DFT results

amorphous gallium zinc oxide with an atomic Ga:Zn ratio of 1:1, Zn atom (neighbours O at 1.96, 1.99 and 2.10 Å; H at 1.57 Å; nearest metal Zn at 2.59 Å; 1.57 Å from the defect) at interstitial H (charge -1; as H on metal; nearest metals Zn at 1.6 Å, Zn at 2.0 Å, Zn at 3.2 Å, Ga at 3.2 Å and Zn at 3.5 Å) / LAK ΔSCF on r2SCAN geometries (remark: not checked against measurements; a learned potential made the glass; usually not the lowest form at this charge; without the cell's charged background, about 0.2 eV higher per unit of positive charge) / Zn 2p chemical shift in binding energy, referenced to the average of all Zn sites in the defect-free film: -0.13 eV
a-SiO2 on a-InGaZnO4, Zn atom (bonded to 4 O at 1.88 to 2.05 Å; 2.5 Å from the defect's centre; 0.6 Å into the amorphous InGaZnO4 from the interface) at interstitial H (charge +1; 0.6 Å into the amorphous SiO2 from the interface) in a stack / PBEsol ΔSCF on HSE06 geometries (remark: atoms' shifts narrowly missed their lab check; one small model of the interface) / ΔBE(Zn 2p) vs. the interior mean of defect-free amorphous InGaZnO4: 0.92 eV / initial-state Zn 2p CLS vs. the mean line of the defect-free a-InGaZnO4 interior: 0.67 eV / Zn 2p CLS, screening part (ref. mean line inside defect-free a-InGaZnO4): 0.25 eV
amorphous InGaZnO_x (In/Ga/Zn molar ratio 1/3/6), Zn atom (with a share of the trapped electrons; neighbours O at 1.99, 2.05 and 2.05 Å; nearest metal Zn at 2.51 Å; 4.37 Å from the defect) at interstitial H (charge -1; as a hydroxyl; nearest metals Zn at 2.5 Å, Ga at 2.5 Å, Zn at 2.5 Å, Ga at 2.7 Å and Zn at 3.0 Å) / HSE06 ΔSCF on r2SCAN geometries (remark: not checked against measurements; a learned potential made the glass; metals trap two of the electrons, and in HSE06 such forms are almost never as stable as charge +1; includes a lasting rearrangement of the glass; without the cell's charged background, about 0.2 eV higher per unit of positive charge) / Zn 2p chemical shift in binding energy, referenced to the average of all Zn sites in the defect-free film: -0.02 eV
amorphous indium zinc oxide with an atomic In:Zn ratio of 1:5, Zn atom (neighbours O at 1.94, 2.02, 2.03 and 2.15 Å; nearest metal Zn at 2.84 Å; 2.38 Å from the defect) at interstitial H (charge +1; as a hydroxyl; nearest metals Zn at 2.2 Å, Zn at 2.4 Å, Zn at 2.6 Å, Zn at 2.7 Å and In at 2.8 Å) / r2SCAN ΔSCF (remark: not checked against measurements; a learned potential made the glass; without the cell's charged background, about 0.2 eV higher per unit of positive charge) / Zn 2p chemical shift in binding energy, referenced to the average of all Zn sites in the defect-free film: 0.42 eV
amorphous gallium zinc oxide with an atomic Ga:Zn ratio of 1:5, Zn atom (neighbours O at 1.91, 1.98, 2.01 and 2.10 Å; nearest metal Zn at 2.71 Å; 2.88 Å from the defect) at interstitial H (charge +1; as a hydroxyl; nearest metals Zn at 2.4 Å, Zn at 2.5 Å, Zn at 2.5 Å, Zn at 2.6 Å and Zn at 2.8 Å) / HSE06 ΔSCF on r2SCAN geometries (remark: not checked against measurements; a learned potential made the glass; includes a lasting rearrangement of the glass; without the cell's charged background, about 0.2 eV higher per unit of positive charge) / Zn 2p chemical shift in binding energy, referenced to the average of all Zn sites in the defect-free film: 0.18 eV
amorphous gallium zinc oxide with an atomic Ga:Zn ratio of 1:2, Zn atom (neighbours O at 1.95, 1.98 and 2.03 Å; H at 1.63 Å; nearest metal Zn at 3.07 Å; 1.63 Å from the defect) at an O vacancy holding one H (charge -1; as H on metal; the missing O was bonded to 1 Ga and 3 Zn; nearest metals Zn at 1.8 Å, Zn at 1.9 Å, Ga at 2.3 Å, Zn at 2.4 Å and Zn at 3.3 Å) / r2SCAN ΔSCF (remark: not checked against measurements; a learned potential made the glass; metals trap two of the electrons, and in HSE06 such forms are almost never as stable as charge +1; includes a lasting rearrangement of the glass; without the cell's charged background, about 0.2 eV higher per unit of positive charge) / Zn 2p chemical shift in binding energy, referenced to the average of all Zn sites in the defect-free film: -0.11 eV
amorphous InGaZnO_x (In/Ga/Zn molar ratio 3/1/2), Zn atom (with a share of the trapped electrons; neighbours O at 2.05, 2.11, 2.11 and 2.33 Å; nearest metal Ga at 2.41 Å; 5.27 Å from the defect) at interstitial H (charge -1; as a hydroxyl; nearest metals Ga at 2.3 Å, In at 2.6 Å, In at 2.8 Å, In at 2.8 Å and Ga at 3.0 Å) / r2SCAN ΔSCF (remark: not checked against measurements; a learned potential made the glass; it may ionize in a larger cell; metals trap two of the electrons, and in HSE06 such forms are almost never as stable as charge +1; without the cell's charged background, about 0.2 eV higher per unit of positive charge) / Zn 2p chemical shift in binding energy, referenced to the average of all Zn sites in the defect-free film: -0.38 eV